DFT results

compound  symmetry  case  theory  remark  result
β-Lu₂Si₂O₇  -  -  r2SCAN  -  ionisation energy of a hydrogen-like donor 129.6 meV; effective Bohr radius of a hydrogenic donor 6.7 Å; static dielectric constant for point-charge screening 8.5
Hf₃Ru₃SiP₂  P6̄2m  -  r2SCAN  -  modulus of rigidity 115 GPa; elastic modulus (E) 295 GPa
BiIn₃S₄  Cc  Agᵢ  the study of a defect (r²SCAN+rVV10, against HSE06's band edges)  -  defect formation energy at mid-gap under the most favorable growth conditions 0.27 eV; interstitial formation energy at mid-gap (elemental reference) 0.22 eV
TiV₂C₂  R3̄m  (011̄8) slab  r2SCAN  -  surface energy σ 2.48 J/m2
HfAl₄C₄  P3̄m1  (0001) slab  r2SCAN  -  surface energy σ 1.21 J/m2
TlHo₅Te₄  I4/m  (130) slab  r2SCAN  -  non-dissociative N₂ adsorption energy with the r2SCAN functional -0.55 eV
La₂SnO₅  Pnma  (013) slab  r2SCAN  -  surface energy σ 0.76 J/m2
TaSe₅  Cmcm  -  r²SCAN+D4  -  sliding barrier ΔE_slide 3.37 meV/Å^2; sliding energy barrier (higher value if there are two interlayer gaps) 3.37 meV/Å^2
Ti₇VF₂₄  P1̄  -  r²SCAN+U  -  net spin moment 0.28 μB/atom
beta-PbO2  P42/mnm  -  r2SCAN  -  contribution of {001} to the surface area of the equilibrium crystal shape (ECS) 0.0 %
Y₅SbTe₄  I4/m  -  r²SCAN+rVV10  -  net spin moment 0.00 μB/atom
BaCd₁₅O₁₆  Im3̄m  -  HSE06  -  net spin moment 0.00 μB/atom
Ba₃V₄O₁₃  C2/c  -  r²SCAN+U  -  O vacancy formation energy E_vac at the surface 4.12 eV
LaIrAs  I4₁md  -  r2SCAN  -  modulus of rigidity 36 GPa; elastic modulus (E) 97 GPa
PrAsO₃  P2₁/m  -  r2SCAN  -  E_f -2.59 eV/atom
CoNbO₄  C2/m  (010) slab, atoms: as cut  r²SCAN+rVV10  -  semilocal IP 5.10 eV; electron affinity at the semilocal level 3.94 eV
CuCdAlTe₃  Cm  (010) slab  the study of adsorption in HSE06+D4 (starting from r²SCAN's structures)  -  adsorption energy E_ads of CO calculated using HSE06 with the D4 dispersion correction -0.66 eV
CuGa₅O₈  F4̄3m  Znᵢ  r2SCAN  with one Cu atom pushed out of its site, with the framework broken  binding energy of an extra zinc atom to the host lattice -1.52 eV
CdGaPS  R3m  -  r2SCAN  -  modulus of rigidity 35 GPa; elastic modulus (E) 90 GPa
BiHg₄Se₂Cl₅  P2₁/c  (011) slab  DD-RSH-CAM, as a correction to r²SCAN+rVV10  -  electron affinity χ calculated with DD-RSH-CAM 3.61 eV; ionisation energy of the most stable surface (DD-RSH-CAM) 7.21 eV
InSbTe  Pnma  start: r²SCAN  G0W0@r²SCAN  -  lowest direct r2SCAN+G0W0 bandgap 1.16 eV; direct QP gap minus fundamental QP gap (G_0W_0 from r2SCAN) 0.00 eV
Ta₃Si  P4₂/n  (210) slab  PBEsol  -  surface energy σ 2.85 J/m2
Fe₇Ni₃  C2/m  -  r2SCAN  58% if the elements aren't told apart  percentage of total facet area from the dominant form in the equilibrium morphology 20 %
La₄ReSi₅O₁₈  P1  -  r2SCAN  -  modulus of rigidity 28 GPa; elastic modulus (E) 74 GPa
ZnAlSbTe  P3m1  -  HSE06+D3  -  calculated Eg^dir 1.57 eV; calculated band gap including spin-orbit coupling 1.32 eV; density ρ 5.09 g cm⁻³; energy relative to the most stable decomposition products 15 meV atom⁻¹
Sc₂TcSi₂  P4/mbm  -  r2SCAN  -  modulus of rigidity 91 GPa; elastic modulus (E) 224 GPa
MnIn₁₅Sb₈P₈  C2  -  r²SCAN+rVV10  -  max. atomic moment 3.93 μB; magnetization 0.05 T; magnitude of the spin polarization at the Fermi level 92 %; energy advantage of parallel spin alignment over the best alternative arrangement 13 meV per magnetic atom
Ag₂HgGeSe₂S₂  Pc  -  r2SCAN  -  density ρ 5.97 g cm⁻³; energy relative to the most stable decomposition products 5 meV atom⁻¹; atomization energy per atom 2.91 eV/atom
sarcopside-type Ni₃(PO₄)₂  -  -  r²SCAN+U  -  modulus of rigidity 63 GPa; elastic modulus (E) 160 GPa
CsLa₃O₅  Pnma  -  HSE06  -  calculated electronic band gap 4.88 eV
Ga₂TeSe₂  I4₁md  -  r²SCAN+rVV10  -  ionisation energy of a hydrogen-like donor 70.3 meV; effective Bohr radius of a hydrogenic donor 11.6 Å; static dielectric constant for point-charge screening 8.9
B2 TiCo  Pm3̄m  (110) slab  r2SCAN  on (110), with the saddle 0.58 eV below the gas  H₂O dissociation barrier starting from the gas-phase molecule at the r2SCAN level 0.00 eV